harmonic transition-state theory on rev-vdW-DF2 gives the reaction SiH2Cl2* → SiHCl2* + H* on Si-terminated Mo5Si3(110) (remark: this method missed its lab check on barriers; the barrier may be too low, as DFT didn't follow the whole path; it probably has a faster way to split) a base-10 logarithm of the forward reaction rate constant in s⁻¹ at 200 °C of 12.4, a base-10 logarithm of the forward reaction rate constant in s⁻¹ at 300 °C of 12.4, a base-10 logarithm of the forward reaction rate constant in s⁻¹ at 400 °C of 12.4, a log10 kb (s⁻¹ per site, unit coverages) at 300 °C of 6.0 and a log₁₀ of the surface reaction probability per collision from the gas phase at 300 °C of 0.0.

ωB97M-V//r²SCAN+rVV10 gives AlCl3 adsorbed on α-cristobalite SiO2(101) with 4.9 OCH3 per nm² (coverage 0.61 per nm², intact) (remark: not checked against measurements; at best metastable, as a reacted form is lower in r2SCAN+rVV10) an E(adsorbate/surface) − E(surface) − ½E(Al₂Cl₆) of -1.01 eV.

LAK on r²SCAN geometries gives an O atom (bonded to 3 In; to 3 In and 1 Zn without the defect; 2.91 Å from the defect) at interstitial H (charge +1; as a hydroxyl; nearest metals In at 2.6 Å, In at 2.6 Å, In at 2.7 Å, In at 2.8 Å and In at 2.8 Å) in amorphous In-Zn-O with In:Zn = 1:1 (remark: such values missed their lab check; a learned potential made the glass; includes a lasting rearrangement of the glass) a ¹⁷O NMR quadrupolar coupling parameter C_Q of 4.68 MHz.

rev-vdW-DF2 gives SiClI* → SiI* + Cl* on Ru/Si-terminated RuSi(110) with the CsCl structure a Cl-Si separation at the saddle point for the dissociating bond of 2.53 angstrom, a TS imaginary mode frequency with a frozen slab (absolute value) of 60 1/cm, a Bader charge on the adsorbate in the transition state (net) of -0.04 e and a change in forward activation energy on including zero-point energy of -0.02 eV.

r²SCAN predicts that an O atom (bonded to 2 Ga and 1 Zn; 2.92 Å from the defect) at an O vacancy holding one H (charge -1; as H on metal; the missing O was bonded to 1 Ga and 2 Zn; nearest metals Ga at 1.8 Å, Zn at 2.0 Å, Zn at 2.7 Å, Ga at 3.0 Å and Ga at 3.3 Å) in amorphous InGaZnO4 (cooled at 3 K/ps) (remark: such values missed their lab check; a learned potential made the glass; metals trap two of the electrons, and in HSE06 such forms are almost never as stable as charge +1; includes a lasting rearrangement of the glass) has a ¹⁷O NMR quadrupolar coupling parameter C_Q of 5.58 MHz and a quadrupolar asymmetry parameter ηQ of 0.23.

r²SCAN predicts that an In atom (neighbours O at 2.05, 2.06 and 2.11 Å; nearest metal In at 3.09 Å; 2.18 Å from the defect) at an O vacancy (charge +1; the missing O was bonded to 4 In; nearest metals In at 2.1 Å, In at 2.2 Å, In at 2.3 Å, In at 2.7 Å and Ga at 3.6 Å) in amorphous In-Ga-O with In:Ga = 2:1 (remark: not checked against measurements; a learned potential made the glass; this method's Ga and In couplings were 30 to 70% too small in two measured radicals; the isotropic part lacks core polarization; this form is never the stable one in HSE06) has an isotropic ¹¹⁵In HFCC of 1139 MHz, a ¹¹⁵In A-tensor principal value (smallest by absolute value) of 1082 MHz, a principal ¹¹⁵In hyperfine coupling constant of intermediate magnitude of 1089 MHz and a largest-magnitude principal value of the ¹¹⁵In hyperfine tensor of 1246 MHz.

r²SCAN+rVV10 gives the reaction Si(nBu)(OH)3 → Si(nBu)(OH)2* + OH* (Si(nBu)(OH)3 = butyltrihydroxysilane) on bare copper(111) (supercell area of 0.88 nm²) (remark: not checked against measurements) a ΔE, separated reactants → adsorbed products, annealed surface of -0.32 eV.

r²SCAN+rVV10 predicts that layered hexagonal (held flat) AlN with Dy on 16.7% of the cation sites (stress-free, one quasi-random Al40Dy8N48 cell) (remark: not checked against measurements) has an a lattice parameter of 3.397 angstrom and a unit-cell edge c of 4.392 angstrom.